transition-state theory with Eckart tunneling on ωB97M-V//ωB97X-D3(BJ) gives the gas-phase ligand exchange HfI4 + SiCl4 → HfClI3 + SiCl3I (remark: not checked against measurements) a log10 of the reaction probability per collision (100 °C, high-pressure limit) of -20.0, a log10 of the reaction probability per collision (200 °C, high-pressure limit) of -16.9, a log10 of the reaction probability per collision (300 °C, high-pressure limit) of -14.8 and a log10 of the reaction probability per collision (400 °C, high-pressure limit) of -13.3. transition-state theory with Eckart tunneling on ωB97M-V//ωB97X-D3(BJ) predicts that RuO(NH2)F3 + NH3 → RuO(NH2)2F2 + HF (gas-phase protonolysis) (remark: this method missed its lab check on rates; overstated, as the saddle lies below the reactants) has a log10 of the reaction probability per collision (100 °C, high-pressure limit) of -2.5, a log10 of the reaction probability per collision (200 °C, high-pressure limit) of -3.1, a log10 of the reaction probability per collision (300 °C, high-pressure limit) of -3.4 and a log10 of the reaction probability per collision (400 °C, high-pressure limit) of -3.6. transition-state theory with Eckart tunneling on ωB97M-V//ωB97X-D3(BJ) gives the abstraction reaction Cl + Co(acac)2 → HCl + Co(CH3C(O)CHC(CH2)O)(acac) (gas phase) (acac: acetylacetonate) (remark: not checked against measurements) a log10 of the reaction probability per collision (100 °C, high-pressure limit) of -1.3, a log10 of the reaction probability per collision (200 °C, high-pressure limit) of -1.5, a log10 of the reaction probability per collision (300 °C, high-pressure limit) of -1.7 and a log10 of the reaction probability per collision (400 °C, high-pressure limit) of -1.7. transition-state theory with Eckart tunneling on ωB97M-V//ωB97X-D3(BJ) (ωB97X-V for some structures) predicts that the gas-phase ligand exchange Ru(acac)2(CO)2 + Al(CH3)3 → Ru(acac)(CH3)(CO)2 + Al(acac)(CH3)2 (acac: acetylacetonate) (remark: not checked against measurements) has a log10 of the reaction probability per collision (100 °C, high-pressure limit) of -8.9, a log10 of the reaction probability per collision (200 °C, high-pressure limit) of -8.3, a log10 of the reaction probability per collision (300 °C, high-pressure limit) of -7.9 and a log10 of the reaction probability per collision (400 °C, high-pressure limit) of -7.6.